DFT results

Cu₃InSe₄ (space group I4̄2m) by PBEsol => cell volume per atom 21.7 Å3/atom
RbGaBr₄ (space group Pnma) by r2SCAN+rVV10 => magnetization M 0.00 Bohr magnetons per atom
BaGa2Se4 (space group Cccm) by DD-RSH-CAM with spin-orbit coupling => computed DD-RSH-CAM minimum direct gap minus fundamental gap 0.24 eV
YCu2 (space group P6/mmm) by r²SCAN => enthalpy of formation -0.24 eV per atom